{"formula": "pristine p(2×2)-reconstructed Si(100) with buckled dimers", "case": "surface Si atom (bonded to 3 Si, and to C of the adsorbate; 0.3 Å below the adsorbate-free surface's top heavy atom; one of 2 alike) beside intact adsorbed benzotriazole, surface coverage 0.85 nm⁻²", "xc": "PBEsol ΔSCF on r2SCAN+rVV10 geometries", "remark": "its lab check passed, but had no case like this", "BE(Si 2p3/2) relative to E_vac of the surface prior to adsorption (single-line experimental calibration) [eV]": 104.52, "silicon 2p3/2 core-electron binding energy shift (ΔCEBE) from the same level in the substrate [eV]": 0.18}